Simulation summary

With HISS, we obtain for Nb at the Zr position (NbZr) (13-fold site) in Zr6ZnN [P-1] (1-in-18 replacement) a N(E) within ~0.4 eV of E_F of 0.545 states/eV per atom. With DFT (PBEsol), we obtain for Re at the Mo position (Re_Mo) in VMoC [P3m1] (25% Re doping) a N(E) within ~0.4 eV of E_F of 0.485 states/eV per atom. With DFT-LDA, we obtain for a neutral Ge vacancy defect (VGe) (site 1 of 5) in Zr4AlGe7 [C2] (48-atom simulation cell) a N(E) within ~0.4 eV of E_F of 0.307 states/eV per atom. Calculations on CaNiGa6 [P4/mmm] with DFT-LDA (remark: doubtful: the average over energy may be far from the value at the Fermi level itself, and can even change the other way) yield a N(E) within ~0.4 eV of E_F of 0.279 states/eV per atom. With DFT-LDA, we obtain for a neutral N vacancy defect (VN) (next to 1 Cu) in La3CuN3 [P4/mmm] (28-atom simulation cell) a N(E) within ~0.4 eV of E_F of 0.292 states/eV per atom. With optB88-vdW, we obtain for Mo3Ir [Pm-3n] a N(E) within ~0.4 eV of E_F of 1.095 states/eV per atom. With r2SCAN meta-GGA, we obtain for Pd at the Cu position (PdCu) (next to 12 Co, 3 Cu and 1 Nb) in TiNbCo8Cu2 [Cm] (1-in-6 replacement) (remark: doubtful) a N(E) within ~0.4 eV of E_F of 0.976 states/eV per atom, a degree of spin polarisation around E_F of -45.19 % and a largest single-site spin moment (m_max) of 1.977 μ_B. With DFT (PBEsol), we obtain for S at the Te position (STe) in Y2BiTe [R-3m] (1-in-7 replacement) a N(E) within ~0.4 eV of E_F of 0.382 states/eV per atom. With HSE06 hybrid DFT, we obtain for a neutral N vacancy defect (VN) (5-fold site) in Hf3Zr3TaN8 [R-3m] (30-atom simulation cell) a N(E) within ~0.4 eV of E_F of 0.228 states/eV per atom. Calculations on a neutral In vacancy defect (VIn) (site 1 of 2) in Pt12PdIn3 [P4/mmm] (32-atom simulation cell) with r2SCAN+SOC yield a N(E) within ~0.4 eV of E_F of 0.872 states/eV per atom. With DFT (PBEsol), we obtain for InYZn [P-62m] a N(E) within ~0.4 eV of E_F of 0.468 states/eV per atom. Calculations on ZrTaNi4 [F-43m] with BEEF-vdW yield a N(E) within ~0.4 eV of E_F of 1.272 states/eV per atom. Calculations on Pt4Cu5Ge [P-1] with HISS yield a N(E) within ~0.4 eV of E_F of 0.216 states/eV per atom. Calculations on V9W2 [C2/m] with vdW-DF3-opt2 yield a N(E) within ~0.4 eV of E_F of 1.385 states/eV per atom. Calculations on a neutral As vacancy in Hf4SnC2As [P-6m2] (32-atom cell) with r2SCAN meta-GGA (remark: doubtful: the average over energy may be far from the value at the Fermi level itself, and can even change the other way) yield a N(E) within ~0.4 eV of E_F of 0.292 states/eV per atom. Calculations on Au substituting for Ag (4-fold site) in CaAg5F8 [I-4] (1 in 10) with MGGAC yield a N(E) within ~0.4 eV of E_F of 0.194 states/eV per atom.